Simulation summary

Q: What does r²SCAN+rVV10 give for a slab model of the orthorhombic Pbcn ZrO2 (001) surface (free-standing, 6 cation layers) (indexing cell: 5.0 × 5.6 × 5.2 Å, adsorbates: none) (remark: not checked against measurements; the Pbcn crystal isn't quite a minimum; the film left that phase as it relaxed, and what it became depends on the search)?
A: The mean nearest-neighbor cation–anion distance in cation layer 1 from the surface (two-face average) is 2.085 Å, the mean nearest-neighbor cation–anion distance in cation layer 2 from the surface (two-face average) is 2.136 Å and the mean nearest-neighbor cation–anion distance in cation layer 3 from the surface (two-face average) is 2.140 Å.

Task: estimate the r²SCAN+rVV10 result for an M-phase (P21/c) HfO2 (100) film with 6 layers of metal ions and vacuum on both sides (+1.5% equibiaxial strain, adsorbate-free) (remark: not checked against measurements).
Answer: mean nearest-neighbor cation–anion distance in cation layer 1 from the surface (two-face average) 2.076 Å, mean nearest-neighbor cation–anion distance in cation layer 2 from the surface (two-face average) 2.130 Å and mean nearest-neighbor cation–anion distance in cation layer 3 from the surface (two-face average) 2.135 Å

Task: estimate the r²SCAN+rVV10 result for a polar o-phase (Pca21) Hf0.5Zr0.5O2 (111) film with 2 layers of metal ions and vacuum on both sides (polarization along c, alternating Hf and Zr planes, 4 O per 45 Å² cell on each surface replaced by 2 F each) (remark: not checked against measurements; it may have no barrier to the lower form; only metastable).
Answer: average bond distance in metal layer 1 counting from the positively polarised surface 2.104 Å and average bond distance in metal layer 2 counting from the positively polarised surface 2.089 Å